Simulation summary

crystal	case	theory	remark	result
α-quartz SiO2(0001) with a bare, siloxane-reconstructed surface	etch step (*O)3SiF + HF(g) + H2O(g) → (*O)2SiF2 + *OH + H2O(g) (HF breaking the Si-O back bond, with H2O as the proton's relay; once the site has reacted with 1 HF), in-plane cell area of 1.44 nm²	transition-state theory on HSE06-D3(BJ)//r2SCAN+rVV10	r2SCAN+rVV10 missed its lab check on barriers; the products lie above the transition state	log10 k (k in s⁻¹, reaction from the adsorbed state, 25 °C) -0.3; log10 k (k in s⁻¹, reaction from the adsorbed state, 250 °C) 4.6; log10 k (k in s⁻¹, reaction from the adsorbed state, 600 °C) 7.1
β-Si3N4(0001) with 6.0 NH2 and 6.0 NH per nm²	reaction N-H* + GeMe4 → N-GeMe3* + CH4 (first ligand exchange), 1.50 nm² cell	transition-state theory on HSE06-D3(BJ)//r2SCAN+rVV10	r2SCAN+rVV10 missed its lab check on barriers	base-10 logarithm of the forward reaction rate constant (s⁻¹) from the adsorbed complex at 100 °C -20.0; base-10 logarithm of the forward reaction rate constant (s⁻¹) from the adsorbed complex at 200 °C -13.2; base-10 logarithm of the forward reaction rate constant (s⁻¹) from the adsorbed complex at 300 °C -8.8; base-10 logarithm of the forward reaction rate constant (s⁻¹) from the adsorbed complex at 400 °C -5.7
hydrogen-terminated germanium (111) with one Ge-H bond per top-layer atom	etch step (*Ge)SiH(OH)2 + HF(g) + H2O(g) → *GeH + H2O(g) + SiHF(OH)2(g) (HF breaking the last Si-Ge back bond, with H2O as the proton's relay), in-plane cell area of 1.25 nm²	transition-state theory on RPBE//r2SCAN+rVV10	r2SCAN+rVV10 missed its lab check on barriers	log10 k (k in s⁻¹, reaction from the adsorbed state, 25 °C) -8.1; log10 k (k in s⁻¹, reaction from the adsorbed state, 250 °C) 0.2; log10 k (k in s⁻¹, reaction from the adsorbed state, 600 °C) 4.5
hydrogen-terminated silicon (110) with one Si-H bond per top-layer atom	etch step (*Si)(*SiH)SiF2 + HF(g) + HF(g) → (*Si)SiF3 + *SiH2 + HF(g) (HF breaking the Si-Si chain bond, with a second HF as the proton's relay; once the site has reacted with 1 HF), in-plane cell area of 1.25 nm²	transition-state theory on RPBE//r2SCAN+rVV10	r2SCAN+rVV10 missed its lab check on barriers; a lower path may exist; other bonds change too	log10 k (k in s⁻¹, reaction from the adsorbed state, 25 °C) -17.1
a-Al2O3 surface at a coverage of 7.2 F nm⁻²	etch step *AlF + *O + HF(g) + HF(g) → *AlF-F + *O-H + HF(g) (HF splitting its H-F bond over AlF and O, with a second HF as the proton's relay), at a site with one Al whose initial F bond is 1.78 Å and whose O bonds are 1.80, 1.88, 1.88 and 1.88 Å, lateral cell area 1.11 nm²	transition-state theory on rev-vdW-DF2//r2SCAN+rVV10	not checked against measurements; a higher saddle may lie on the way; a lower path may exist; one patch of a glass that a learned potential made; one site of one small amorphous model; the products lie above the transition state; the surface is metastable, as it has a lower form	log10 k (k in s⁻¹, reaction from the adsorbed state, 25 °C) 4.6; log10 k (k in s⁻¹, reaction from the adsorbed state, 250 °C) 8.0; log10 k (k in s⁻¹, reaction from the adsorbed state, 600 °C) 9.9